Computed values

Calculations on SbI3Br2Cl6 (P-1) with r2SCAN+D4 yield a net magnetic moment of 0.00 μB/atom.

With r2SCAN, we obtain for cubic Ir2MnZr (Fm-3m, cubic) a volume of 16.1 Å³/atom.

With r2SCAN+rVV10, harmonic, we obtain for tetragonal SnBaRb2Te4 (I-42m, tetragonal) a lowest optical phonon at Γ (negative if imaginary) by r2SCAN of 41 cm⁻¹, a highest phonon at Γ without the LO shift by r2SCAN of 173 cm⁻¹, a lowest phonon among the waves that double the cell (negative if imaginary) by r2SCAN of -23 cm⁻¹, a most imaginary phonon (negative, or 0 if there is none) by r2SCAN of -23 cm⁻¹ and a top of the phonon spectrum by r2SCAN of 181 cm⁻¹.

Calculations on hexagonal SnCoZr (P-62m, hexagonal) with PBE yield a density of 8.40 g/cm³, an energy above competing phases of 5 meV/atom, a cohesive energy of 5.27 eV/atom and a states at Fermi level of 0.32 per eV per atom.

Calculations on KNiPO4·H2O (Pmn21) with r2SCAN+U yield a density of 3.26 g/cm³ and an energy above competing phases of -15 meV/atom.

When NaNH2 (Fddd) is measured, the density is 1.37 g/cm³. With r2SCAN, we obtain for alpha-NaNH2 (Fddd, orthorhombic) a density of 1.44 g/cm³, an energy above competing phases of -84 meV/atom and a cohesive energy of 3.05 eV/atom.

Calculations on Mn3O7 (P-1) with r2SCAN+U yield a volume of 11.3 Å³/atom.

With r2SCAN+U, we obtain for Li2FeO3 (C2/m) a density of 3.80 g/cm³.

With r2SCAN+U, we obtain for LiNiVF7 (C2) a formation energy of -2.85 eV/atom.

Calculations on orthorhombic TiCs2Te3 (Cmcm, orthorhombic) with PBE yield a density of 4.37 g/cm³ and a cohesive energy of 3.29 eV/atom.

Calculations on orthorhombic U3RaCs4O12 (Fmm2, orthorhombic) with r2SCAN+rVV10 yield a bulk modulus of 54 GPa.

With PBE, we obtain for triclinic TiNa4O4 (P-1, triclinic) a density of 2.59 g/cm³, an energy above competing phases of -60 meV/atom and a cohesive energy of 4.58 eV/atom.